Q: What does HSE06 give for a (001)-oriented surface of monoclinic Al₂PdPt₈ (C2/m) (t_film = 5.9 Å)?
A: The work function is 4.95 eV.

Q: What does HSE06 give for a neutral Ga-on-Cu antisite (next to 3 Ca, 3 Cu and 4 Ga) in Ca3Cu8Ga3 (P-1) (28-atom cell)?
A: The near-Fermi-level density of states (DOS, window half-width ≈ 0.4 eV) is 0.327 states/eV per atom.

Task: estimate the r2SCAN result for YPdAs (Pnma).
Answer: V/N 19.2 Å^3/atom

Q: What does BLYP give for Ge_Ga in tetragonal GaAgPt₂ (P4/mmm) (1 in every 8 substituted)?
A: The near-Fermi-level density of states (DOS, window half-width ≈ 0.4 eV) is 0.261 states/eV per atom.

Task: estimate the PBEsol result for a (110)-oriented surface of tetragonal RbCl₂F (P4/mmm) (t_film = 14.0 Å).
Answer: surface formation energy 0.08 J/m2

Q: What does PBEsol give for neutral v_O (4-fold site) in antarcticite (CaH₁₂O₆Cl₂) (calculated in a cell of 42 atoms)?
A: The average outward breathing displacement of the defect's nearest neighbours is -0.547 Å and the maximum host-atom displacement is 0.554 Å.

Q: What does PBEsol give for a (110)-oriented surface of tetragonal ordered Zr₀.₅Ti₀.₅Pd (P4/mmm) (t_film = 13.0 Å)?
A: The work function is 3.92 eV.

Q: What does HISS give for monoclinic PdHfSi (P2₁/m)?
A: The near-Fermi-level density of states (DOS, window half-width ≈ 0.4 eV) is 0.186 states/eV per atom.